Calculated properties

r²SCAN+rVV10, against HSE06's band edges gives the point defect Sn_As in monoclinic arsenic(III) selenide a position of the defect's donor level below E_CBM of 1.40 eV, an acceptor level position above Ev of 0.78 eV, a depth of the defect's deepest level from the nearer band edge of 0.78 eV, a defect luminescence band maximum of 0.83 eV and a classical carrier capture barrier ΔEb of 0.45 eV. r²SCAN+rVV10, against HSE06's band edges gives interstitial Be in AgCuInGaTe4 (I-4) a position of the defect's donor level below E_CBM of 0.38 eV and a depth of the defect's deepest level from the nearer band edge of 0.38 eV. r²SCAN, against HSE06's band edges gives Mn on Zn's site in SrZnAs2O7 (P21/c) a position of the defect's donor level below E_CBM of 2.34 eV, an acceptor level position above Ev of 4.77 eV and a depth of the defect's deepest level from the nearer band edge of 2.34 eV. a hydrogen-like model (on r²SCAN+rVV10's band mass) gives the point defect Liᵢ in rhombohedral GeAs₂Se₄ (R3̄m, No. 166) (remark: a hydrogen-like estimate) a position of the defect's donor level below E_CBM of 0.00 eV and a depth of the defect's deepest level from the nearer band edge of 0.00 eV. a hydrogen-like model (on r²SCAN's band mass) predicts that the point defect In_Cd in chalcopyrite cadmium tin diphosphide (I4̄2d, No. 122) (remark: a hydrogen-like estimate) has a position of the defect's donor level below E_CBM of 0.01 eV and a depth of the defect's deepest level from the nearer band edge of 0.01 eV. a hydrogen-like model (on r²SCAN's band mass) predicts that the point defect Mgᵢ in rhombohedral ZnIn₄P₄S (R3m, No. 160) (remark: a hydrogen-like estimate) has a position of the defect's donor level below E_CBM of 0.01 eV and a depth of the defect's deepest level from the nearer band edge of 0.04 eV. r²SCAN, against HSE06's band edges gives the point defect Clᵢ in cubic calcium pyrotantalate (Ca₂Ta₂O₇) (Fd3̄m, No. 227) a position of the defect's donor level below E_CBM of 2.09 eV, an acceptor level position above Ev of 2.15 eV and a depth of the defect's deepest level from the nearer band edge of 1.67 eV. r²SCAN, against HSE06's band edges predicts that the point defect Clᵢ in orthorhombic ordered Sn₀.₅Ge₀.₅O₂ (Cmmm, No. 65) has a position of the defect's donor level below E_CBM of 0.72 eV and a depth of the defect's deepest level from the nearer band edge of 0.72 eV.